DFT results

formula; case; theory; remark; stable charge state q at EF = EV (amorphous ZrO₂) [e]; equilibrium charge state at EF = EC in a-ZrO₂ [e]
vacant O site near the boundary between non-crystalline ZrO₂ and non-crystalline SiO₂; site in the amorphous SiO₂ film, 0.3 Å off interface 2, bonds to 1 silicon and 2 zirconium; HSE06; "one site in one model; shallow levels aren't counted; includes a wider rearrangement of the stack"; 2; 0.00
vacant O site near the boundary between non-crystalline ZrO₂ and non-crystalline Al₂O₃; site in the amorphous Al₂O₃ film, 0.1 Å off interface 1, bonds to 2 aluminum and 1 zirconium; HISS; "one site in one model; shallow levels aren't counted; includes a wider rearrangement of the stack; a lower structure may be missing"; 2; -1